Computed values

the gas-phase reaction B(tBu)Cl2 → BCl2 + tBu was studied in CCSD(T)//PBE0-D3(BJ) (remark: not checked against measurements), where its bond dissociation enthalpy at 298 K equals 405.9 kJ/mol.
A C atom (bonded to 3 H and C; C-C 1.52 Å; one of 2 alike) of intact adsorbed Hf(NEtMe)4 on a-SiO₂ functionalized with OH at 4.1 groups/nm² (adsorbed at an areal density of 0.69/nm²) was studied in HSE06 ΔSCF on r2SCAN+rVV10 geometries (remark: not checked against measurements; one small patch, and a learned potential made the glass; the surface is metastable, as it has a lower form; at best metastable, as a reacted form is lower), where its core-level C 1s binding-energy shift (relative to C bonded to 3 H and C in gaseous Hf(NEtMe)4) equals -0.29 eV.
The B(Si)–In(Si) pair in Si-I (spin magnetic moments of 0 and 1 μB in charge states 0 and -1, respectively) was studied in DD-r2SCAN + one-dimensional multiphonon theory with HSE06 coupling (remark: the spin is unsure; from an extrapolated curve; near or past the s-wave limit, so it only shows fast capture; such values missed their lab check badly, and real capture can be far faster), where its direct multiphonon capture cross-section at 300 K (hole capture at charge -1) equals 4.2e-14 cm².
Within B2GP-PLYP-D3(BJ)//ωB97X-D3(BJ), the gas-phase ion-pair formation e⁻ + Ru(EtCp)Me → RuMe⁺ + EtCp⁻ + e⁻ (remark: not checked against measurements; a ground state's spin is unsure) is found to have a thermochemical threshold energy at 0 K of 9.96 eV.
the decomposition of adsorbed SiH₂Cl to adsorbed SiH₂ and adsorbed Cl on silicon-terminated HfSi(210) (indexed with b < c < a) was studied in harmonic transition-state theory on RPBE//rev-vdW-DF2, where its log10 of the forward rate constant in s⁻¹ (200 °C) equals 12.5, its log10 of the forward rate constant in s⁻¹ (300 °C) equals 12.6, its log10 of the forward rate constant in s⁻¹ (400 °C) equals 12.6 and its log10 of the backward rate constant in s⁻¹ (300 °C, per site at unit coverages) equals 8.0.
Within ωB97M-V//ωB97X-D3(BJ), the gas-phase reaction Si(CH3)3(OCH3) + B(OH)(OSiH3)2 → Si(CH3)3(OB(OSiH3)2) + CH3OH (second reactant: a molecular model of boron's hydroxyl; surface modeled: silica) (remark: not checked against measurements) is found to have an activation enthalpy at 298 K (from separated reactants, singlet path) of 103.4 kJ/mol.
the reaction chd* → cyclo[CH2CHCHCHCHCH]* + H* on Mo(110) precovered with 10.7 H per nm² (1.12 nm² cell, chd: 1,3-cyclohexadiene) was studied in RPBE//rev-vdW-DF2, where its activation barrier from the adsorbed reactant equals 0.27 eV and its energy of the transition state less that on the clean surface, both relative to the gas equals 0.42 eV.
Within r2SCAN + Boltzmann transport with a constant relaxation time, Pt₂Te₃ (space group R3̄m, #166) (DFT-r2SCAN optimised crystal structure) (remark: this method missed its lab check on Hall coefficients for a constant mean free path; without dispersion, so weakly bound layers or chains may lie too far apart; so anisotropic that a polycrystal's value can lie far from the mean) is found to have an ordinary weak-field Hall coefficient at 295 K (negative if electron-like) (field along a) of 7.55 ×10⁻¹⁰ m³/C, an ordinary weak-field Hall coefficient at 295 K (negative if electron-like) (field along c) of 8.55 ×10⁻¹⁰ m³/C and an ordinary weak-field Hall coefficient at 295 K (negative if electron-like) (averaged over directions) of 7.89 ×10⁻¹⁰ m³/C.
Within r2SCAN on r2SCAN+rVV10 geometries, a surface Ir atom (bonded to 9 Ir, and to N of the adsorbate; 0.2 Å above the adsorbate-free surface's top heavy atom) beside reacted ZrCp(NMe2)3 (split into C9H17N2Zr (on Ir) and C2H6N (on Ir)) on clean Ir(111) surface (adsorbed at an areal density of 0.98/nm²) (remark: other products may be lower) is found to have a Bader charge of Ir (ground state) of 0.22 e and a Bader charge of Ir (with the core hole, counting its charge) of 0.05 e.
Within DFT-HSE06, an O atom (bonded to 1 Si at 1.57 Å and 1 Hf at 1.94 Å with an angle of 162°; 2.8 Å from the defect's centre; 0.7 Å into the amorphous SiO2 from the interface) at an O vacancy (charge 0; 1.8 Å into the monoclinic HfO2 from the interface) in a stack of (001)-oriented monoclinic HfO₂ on amorphous SiO₂ (remark: one small model of the interface) is found to have an intrinsic-atomic-orbital (IAO) charge of O (ground state) of -0.82 e.
Within DFT-HSE06, interstitial Co inside the layer in free-standing monolayer 1T-PtSe2 (remark: the same atoms are lower as another defect; a charge is only barely stable; such values missed their lab check) is found to have a transition level above valence band (+1/0) of 0.03 eV, a transition level below conduction band (+1/0) of 1.95 eV and a transition level relative to the vacuum level (+1/0) of -6.11 eV.
the third intermediate in the aqueous cleavage of the Si-N bond of Si(NH2)2F-NHSiH3 (a cluster model of silicon nitride) by water (helped by ethylenediamine) (3 further explicit waters, etchant at 1 mol/L, associative path; at this point: adduct) was studied in B3LYP-D4/C-PCM, where its Si-N distance (bond to the leaving group) equals 2.002 Å, its Si-O distance (new bond) equals 1.686 Å and its angle between the new bond and the bond to the leaving group equals 86 degrees.
C on O's site next to interstitial H in HfZrO4 (space group Pc) (polar orthorhombic phase, Hf and Zr in alternate (001) planes, charge 0, spin 1/2, on the O site with 2 Hf and 1 Zr at a mean 2.11 Å, about C1 symmetry, nucleus: O with 2 Hf at 2.04 to 2.19 Å and 1 Zr at 2.14 Å, 2.63 Å from the atom with the most spin) was studied in r2SCAN on HSE06 geometries (remark: this charge is never the stable one; in a test radical the isotropic part was over 25% off the all-electron value), where its isotropic ¹⁷O hyperfine coupling a equals -23.3 MHz and its axial ¹⁷O hyperfine coupling b (A∥ = a + 2b) equals -9.28 MHz.
An O atom (bonded to 3 In and 1 Zn; 3.02 Å from the defect) at interstitial H (charge -1; as H on metal; nearest metals Zn at 1.5 Å, In at 2.2 Å, Zn at 2.5 Å, In at 2.6 Å and Zn at 2.8 Å) in amorphous In-Zn mixed oxide with a molar In-to-Zn ratio of 1:2 was studied in LAK on r2SCAN geometries (remark: such values missed their lab check; a learned potential made the glass; usually not the lowest form at this charge; includes a lasting rearrangement of the glass), where its quadrupole coupling C_Q of ¹⁷O equals -2.22 MHz.
gaseous Zn(OH)(acac) (name: (acetylacetonato)(hydroxo)zinc) was studied in ωB97X-D3(BJ), where its shortest Zn-O distance (center to ligand) equals 1.802 Å, its longest Zn-O distance (center to ligand) equals 1.940 Å, its smallest O-Zn-O angle equals 96 degrees and its largest O-Zn-O angle equals 134 degrees.
Within ωB97M(2)//PBE0-D3(BJ), the gas-phase reaction Hf(vinyl)(NMe2)3 → HfH(NMe2)3 + C2H2 (remark: not checked against measurements) is found to have a reaction enthalpy at 298 K of 177.6 kJ/mol.
Within DFT-r2SCAN, TaIrSi (space group Pnma) (r2SCAN structure, axes b < a < c) is found to have a ballistic conductance per area (across the (111) plane) of 0.173 ×10¹⁵ S/m².
gaseous GaCl(PH3)⁻ (doublet, anion of: chloro(phosphine)gallium) was studied in ωB97X-D3(BJ), where its Ga-Cl distance equals 2.463 Å, its Ga-P distance equals 3.004 Å and its Cl-Ga-P angle equals 70 degrees.
Within transition-state theory on rev-vdW-DF2//r2SCAN+rVV10, the reaction Hf(NMe2)4 → HfC8H24N4(H)* (in which the surface's O-H bond parts, with what it took from the surface in brackets; Hf(NMe2)4 = tetrakis(dimethylamido)hafnium) at a full inhibitor layer of ethanol (bound by EtOH + OH* → C2H5O* + H2O; 5.9 per nm²) on amorphous HfO2 with 6.7 OH per nm² (1.19 nm² cell, gas at 10 Pa) (remark: not checked against measurements; one patch of a glass that a learned potential made; with estimated vibrations) is found to have a log10 of the rate constant of the reaction from the adsorbed state in s⁻¹ (250 °C) of -13.5.
Within RPBE//rev-vdW-DF2, the reaction RhO2* → RhO* + O* on Rh(111) is found to have an activation barrier from the adsorbed reactant of 0.22 eV.
A full inhibitor layer of trimethoxy(propyl)silane (bound by Si(nPr)(OMe)3 + H* → SiC5H13O2* + CH4O) on amorphous TiO2 with 4.1 OH per nm² (1.46 nm² cell, 2.0 molecules per nm²) was studied in r2SCAN+rVV10 (remark: one patch of a glass that a learned potential made; sensitive to the site), where its diameter of the widest opening once the most weakly held molecule is removed equals 5.1 Å, its fraction of the surface covered by the molecules' van der Waals spheres equals 0.84, its diameter of the widest opening equals 2.9 Å and its mean height of the molecules' top atoms above the surface equals 4.0 Å.
(diethylamino)trimethylsilane adsorbed on amorphous Si3N4 with 4.3 NH2 and 4.3 NH per nm² (1.16 nm² cell) was studied in transition-state theory on optB88-vdW//r2SCAN+rVV10 (remark: not checked against measurements; one patch of a glass that a learned potential made; the slab has a lower form), where its Arrhenius activation energy of molecular desorption (250 °C) equals 0.88 eV, its log10 of the rate constant of molecular desorption in s⁻¹ (150 °C) equals 7.6, its log10 of the rate constant of molecular desorption in s⁻¹ (250 °C) equals 9.6, its log10 of the rate constant of molecular desorption in s⁻¹ (350 °C) equals 11.0 and its log10 of the rate constant of molecular desorption in s⁻¹ (450 °C) equals 11.9.
Within DFT-PBEsol, PdCd (space group P4/mmm) (remark: not checked against measurements) is found to have an electron-phonon coupling constant λ of 0.130, a transport electron-phonon coupling constant λ_tr (along a) of 0.140, a transport electron-phonon coupling constant λ_tr (along c) of 0.134 and a logarithmic average phonon energy ω_log of 11.7 meV.
Within DFT-r2SCAN, WSi2 (space group I4/mmm) (C11b structure, in compression along [110], other stresses relaxed) is found to have a Young's modulus (at small strain) of 484 GPa.
a neutral Cl atom interacting with a neutral Ga atom in vacuum (energy: CM frame, scattering: classical, potential: repulsive part, state: lowest found) was studied in scalar-relativistic PBE0 (remark: not checked against measurements), where its momentum-transfer cross section (at 100 eV) equals 3.35 Å², its momentum-transfer cross section (at 300 eV) equals 1.94 Å², its momentum-transfer cross section (at 1000 eV) equals 1.01 Å² and its momentum-transfer cross section (at 3000 eV) equals 0.482 Å².
Within ωB97M-V//ωB97X-D3(BJ), gaseous Co(MeCp)H (name: hydrido(methylcyclopentadienyl)cobalt) (remark: spin-contaminated) is found to have a change in the cation's energy on relaxing from the neutral's geometry (the cation is rearranged) of -1.06 eV.
Within DFT-r2SCAN, an O atom (bonded to 3 In; 3.84 Å from the defect) at an O vacancy (charge 0; the missing O was bonded to 4 In; nearest metals In at 1.9 Å, In at 2.0 Å, In at 2.6 Å, In at 2.6 Å and In at 3.6 Å) in amorphous In-Ga-Zn oxide (In:Ga:Zn = 3:1:1) (remark: such values missed their lab check; a learned potential made the glass) is found to have a quadrupole coupling C_Q of ¹⁷O of -4.18 MHz and a field-gradient asymmetry η of 0.84.
The Clᵢ defect in zinc-blende InSb was studied in DD-RSH-CAM + a hydrogenic model with r2SCAN's band mass (remark: an unsure finite-size correction; a lower state may be missing; spin-orbit coupling matters here, and is left out; this method missed its lab check), where its transition level above valence band (+1/0) equals 0.44 eV and its transition level below conduction band (+1/0) equals 0.00 eV.
An O atom (bonded to 2 In and 1 Ga; 2.96 Å from the defect) at an O vacancy holding one H (charge +1; as H on metal; the missing O was bonded to 2 In, 1 Ga and 1 Zn; nearest metals In at 2.1 Å, In at 2.3 Å, Ga at 2.3 Å, Zn at 3.0 Å and Zn at 3.4 Å) in amorphous In-Ga-Zn oxide (In:Ga:Zn = 2:1:3) was studied in LAK on r2SCAN geometries (remark: such values missed their lab check; a learned potential made the glass), where its quadrupole coupling C_Q of ¹⁷O equals -4.93 MHz.
Within ωB97M-V/SMD//B3LYP-D4, the aqueous cleavage of the Si-O bond of Si(OH)2F-OSi(OH)3 (a cluster model of SiO2) by two HF (3 further explicit waters, etchant at 1 mol/L, its parts already together, associative path) (remark: this method missed its lab check) is found to have a Gibbs energy barrier at 25 °C (largest rise from the reactants or any minimum reached first) of 42.4 kJ/mol and a log10 of the Eyring rate per bond in s⁻¹ (25 °C, 1 mol/L of preassociated etchant) of 5.4.
Within PBE0-D3(BJ), the gas-phase reaction Zr(SMe)4 → Zr(SMe)3 + SMe (remark: not checked against measurements) is found to have a bond dissociation enthalpy at 298 K of 351.6 kJ/mol and a reaction entropy at 298 K and 1 bar of 164 J/(mol K).
A surface Cu atom (bonded to 9 Cu, and to O of the adsorbate; 0.1 Å above the adsorbate-free surface's top heavy atom) beside reacted SOCl2 (split into OS (on Cu) and 2 × Cl (on Cu)) on bare Cu(111) (coverage 1.14 per nm²) was studied in r2SCAN+rVV10 (remark: other products may be lower), where its shortest bond length Cu-Cu equals 2.47 Å, its longest bond length Cu-Cu equals 2.66 Å and its bond length Cu-O (to the adsorbate) equals 1.94 Å.